Computed values

DFT (PBEsol) gives the (100) surface of RhAl8 in I4/mmm (4.2 Å film) a γ_surf of 1.26 J/m^2.